First-principles data

[r2SCAN+U] Y2NiPdO6 (P21/c): rms displacement along one axis at 0 K (Y) = 0.036 Å, rms displacement along one axis at 0 K (Ni) = 0.038 Å, rms displacement along one axis at 0 K (Pd) = 0.029 Å, rms displacement along one axis at 0 K (O) = 0.055 Å
[DFT (r2SCAN)] BaAs2O6 (P-31m): rms displacement along one axis at 0 K (Ba) = 0.038 Å, rms displacement along one axis at 0 K (As) = 0.033 Å, rms displacement along one axis at 0 K (O) = 0.053 Å
[r2SCAN+U] CuFeO(PO4) (Pnma): rms displacement along one axis at 0 K (Cu) = 0.041 Å, rms displacement along one axis at 0 K (Fe) = 0.039 Å, rms displacement along one axis at 0 K (P) = 0.038 Å, rms displacement along one axis at 0 K (O) = 0.057 Å
[r2SCAN+U] BaCo2Si2O7 (C2/c): rms displacement along one axis at 0 K (Ba) = 0.039 Å, rms displacement along one axis at 0 K (Co) = 0.044 Å, rms displacement along one axis at 0 K (Si) = 0.043 Å, rms displacement along one axis at 0 K (O) = 0.060 Å
[DFT (r2SCAN)] Rb2B12H12 (Fm-3): rms displacement along one axis at 0 K (Rb) = 0.057 Å, rms displacement along one axis at 0 K (B) = 0.067 Å, rms displacement along one axis at 0 K (H) = 0.139 Å
[r2SCAN+rVV10] Mn2PtSe6 (C2/m): rms displacement along one axis at 0 K (Mn) = 0.043 Å, rms displacement along one axis at 0 K (Pt) = 0.030 Å, rms displacement along one axis at 0 K (Se) = 0.042 Å
[DFT (r2SCAN)] LiAlSi2O6 (C2/c): rms displacement along one axis at 0 K (Li) = 0.096 Å, rms displacement along one axis at 0 K (Al) = 0.043 Å, rms displacement along one axis at 0 K (Si) = 0.039 Å, rms displacement along one axis at 0 K (O) = 0.054 Å
[DFT (r2SCAN)] chalcopyrite AgGaS2 (I-42d): rms displacement along one axis at 0 K (Ag) = 0.055 Å, rms displacement along one axis at 0 K (Ga) = 0.044 Å, rms displacement along one axis at 0 K (S) = 0.052 Å
[r2SCAN+rVV10] Cs3Re3S4I4 (Fm-3m): rms displacement along one axis at 0 K (Cs) = 0.053 Å, rms displacement along one axis at 0 K (Re) = 0.030 Å, rms displacement along one axis at 0 K (S) = 0.050 Å, rms displacement along one axis at 0 K (I) = 0.050 Å
[r2SCAN+rVV10] YbI2 (P-3m1): rms displacement along one axis at 0 K (Yb) = 0.042 Å, rms displacement along one axis at 0 K (I) = 0.046 Å
[r2SCAN+U] ZnMnCr2F8 (C2/m): rms displacement along one axis at 0 K (Zn) = 0.044 Å, rms displacement along one axis at 0 K (Mn) = 0.046 Å, rms displacement along one axis at 0 K (Cr) = 0.044 Å, rms displacement along one axis at 0 K (F) = 0.067 Å
[DFT (r2SCAN)] Mn3Fe2Si3 (P6_3/mcm): rms displacement along one axis at 0 K (Mn) = 0.042 Å, rms displacement along one axis at 0 K (Fe) = 0.038 Å, rms displacement along one axis at 0 K (Si) = 0.046 Å
[r2SCAN+rVV10] BiAlO3 (R-3): rms displacement along one axis at 0 K (Bi) = 0.031 Å, rms displacement along one axis at 0 K (Al) = 0.044 Å, rms displacement along one axis at 0 K (O) = 0.055 Å
[r2SCAN+rVV10] K4CdP2 (R-3m): rms displacement along one axis at 0 K (K) = 0.070 Å, rms displacement along one axis at 0 K (Cd) = 0.049 Å, rms displacement along one axis at 0 K (P) = 0.063 Å
[DFT (r2SCAN)] fluoborite (Mg3(BO3)F3): rms displacement along one axis at 0 K (Mg) = 0.049 Å, rms displacement along one axis at 0 K (B) = 0.050 Å, rms displacement along one axis at 0 K (O) = 0.053 Å, rms displacement along one axis at 0 K (F) = 0.057 Å
[DFT (r2SCAN)] RhSnSbO6 (P42nm): rms displacement along one axis at 0 K (Rh) = 0.028 Å, rms displacement along one axis at 0 K (Sn) = 0.029 Å, rms displacement along one axis at 0 K (Sb) = 0.027 Å, rms displacement along one axis at 0 K (O) = 0.053 Å